DFT results

Formula; Symmetry; Case; Functional; Remark; Result
NbHfN₂; P3m1, No. 156; -; MACE-MPA-0 (machine-learned potential); doubtful: it relaxed to a cell whose proportions differ from the given one's by over 8%; atomic volume 13.7 Å³/atom
BiPSeTe₂; -; nanosheet; HSE03; -; calculated Eg (direct) 1.075 eV